At the r2SCAN level, TiN (titanium mononitride) (in the unit cell of ZrN) shows a DOS within ~0.2 eV of EF of 0.596 states/eV per atom and a Fermi velocity averaged over the Fermi surface of 5.397 10⁵ m/s.
According to PBEsol, WMoCo6 in P-6m2 ((0001) plane strained biaxially by +1%) has a DOS within ~0.2 eV of EF of 0.762 states/eV per atom, an electron spin polarization in an energy window around EF of -8.10 %, a largest local magnetic moment (spin contribution) of 0.330 Bohr magnetons, an E_strain of 3.902 meV atom⁻¹ and a half-trace of the in-plane stress tensor (compression negative) of 5.881 GPa.
At the vdW-DF level, SrPt3O6 in Cmmm shows a DOS within ~0.2 eV of EF of 0.247 states/eV per atom.
According to LDA (VWN), Cu2AsBr in R3m has a DOS within ~0.2 eV of EF of 0.342 states/eV per atom and a Fermi velocity averaged over the Fermi surface of 5.155 10⁵ m/s.
At the rSCAN level, cubic calcium ruthenium trioxide shows a DOS within ~0.2 eV of EF of 0.233 states/eV per atom, an electron spin polarization in an energy window around EF of -67.04 % and a largest local magnetic moment (spin contribution) of 1.467 Bohr magnetons.
According to AM05, InBi in Immm has a DOS within ~0.2 eV of EF of 0.442 states/eV per atom and a Fermi velocity averaged over the Fermi surface of 11.54 10⁵ m/s.
According to PBEsol, FePSe3 in R-3 (remark: doubtful) has a DOS within ~0.2 eV of EF of 0.552 states/eV per atom.
At the r2SCAN level, ErNbO4 (erbium niobate) in I-4m2 ((001) plane strained biaxially by +4.5%) shows a DOS within ~0.2 eV of EF of 0.916 states/eV per atom, an electron spin polarization in an energy window around EF of -99.99 % and a largest local magnetic moment (spin contribution) of 2.938 Bohr magnetons.